Simulation summary

Formula; System; Functional; Remark; Result
a-TiO2 with a surface OH coverage of 4.1 per nm²; "reaction O-[C5H13O2Si]* + MoO2Cl2 → O-MoOCl2(O[C5H13O2Si])* at a full inhibitor layer of trimethoxy(propyl)silane (bound by Si(nPr)(OMe)3 + H* → SiC5H13O2* + CH4O; 2.0 per nm²), less one molecule per cell,, surface cell area 1.46 nm²"; ωB97M-V//r2SCAN+rVV10; "not checked against measurements; one patch of a glass that a learned potential made; other bonds change too"; energy change of reaction from isolated reactants to adsorbed products -0.57 eV
single gas-phase pair of neutral Zn and Kr atoms; b = 0 trajectory on the lowest electronic state found, as a function of relative translational energy; scalar-relativistic r2SCAN; not checked against measurements; "apsis of the collision at 1 eV 2.396 Å; apsis of the collision at 3 eV 2.009 Å; apsis of the collision at 10 eV 1.636 Å; apsis of the collision at 30 eV 1.339 Å; apsis of the collision at 100 eV 1.041 Å; apsis of the collision at 300 eV 0.811 Å"
fcc Ir(111)/Cl/fcc Ir(111) junction with 3.5 Cl atoms per nm²; order bottom → top, close-packed rows parallel, leads in twin relation; PBEsol with spin–orbit coupling + Landauer transport; "the same calculation in r2SCAN missed its lab check on sharp joins of pure metals; an idealized interface"; "area-specific resistance 0.652 fΩ m²; mean electron reflectivity 54.1 %; ballistic Landauer conductance per unit area 0.8305 ×10¹⁵ S/m²"
wurtzite Ga0.75Sc0.25N with 8.33% Gd on the cation sublattice; unstressed, disorder represented by a single Ga32Sc12Gd4N48 quasirandom cell; r2SCAN+rVV10; not checked against measurements; open-circuit longitudinal sound velocity along the c axis 6.74 km/s